compound  case  theory  remark  ⁶⁷Zn quadrupole coupling constant (C_Q) [MHz]  quadrupolar asymmetry
low-density a-InGaZnO4 (ρ = 4.75 g/cm³)  Zn atom (bonded to 4 O; 3.86 Å from the defect) at interstitial H (charge -1; as a hydroxyl; nearest metals Zn at 2.5 Å, In at 2.9 Å, Ga at 3.3 Å, Ga at 3.4 Å and Zn at 3.6 Å)  r²SCAN  such values missed their lab check; a learned potential made the glass; it may ionize in a larger cell; metals trap two of the electrons, and in HSE06 such forms are almost never as stable as charge +1  10.4  0.58